First-principles data

FeF3(01-12) at its fivefold site, top Fe atom (originally bonded to 5 F) carrying 1 CH3 (the surface has 1 F fewer), 1.33 nm² cell | r²SCAN+rVV10 (remark: its electronic state is in doubt) | Bader charge of the Fe atom: 1.95 e | total Bader charge of the ligands: 0.20 e | outward displacement of the Fe atom: 0.20 Å | length of the Fe atom's shortest bond to the surface: 1.88 Å | number of the Fe atom's remaining bonds to the surface: 5
Al$_7$BN$_8$ in Cm, Fe interstitial (Fe$_{\mathrm{i}}$), an ordered alloy | DFT-r2SCAN (remark: this charge state isn't settled) | Bader charge of the Fe atom (defect charge -1): 0.40 e
cristobalite-like germanium(IV) selenide in I-42d, Fe interstitial (Fe$_{\mathrm{i}}$) | r²SCAN+rVV10 (remark: this charge state isn't settled) | Bader charge of the Fe atom (defect charge +2): 0.98 e | Bader charge of the Fe atom (defect charge +1): 0.74 e | Bader charge of the Fe atom (defect charge -1): 0.71 e | Bader charge of the Fe atom (defect charge -2): 0.83 e | Bader charge of the Fe atom (defect charge -4): 0.80 e
rhombohedral LaAlO3 in R-3c, Fe on Al's site | DFT-r2SCAN (remark: this charge state isn't settled) | Bader charge of the Fe atom (defect charge +1): 1.82 e